## rhombohedral V₂WMo₂ [R3̄m]
PBEsol with spin–orbit coupling results
energy below which phonons contribute half of the electrical resistivity at 77 K: 22 meV

## 211 MAX phase Ta₂AlC
r2SCAN results
energy below which phonons contribute half of the electrical resistivity at 77 K: 17 meV